Computed values

## Zr12Mn2CuAu in #65
WC results
remark: doubtful: it includes the strain energy of another functional's geometry
energy of mixing from Zr6MnAu and Zr6MnCu in the Cmmm structure: 4.656 meV/atom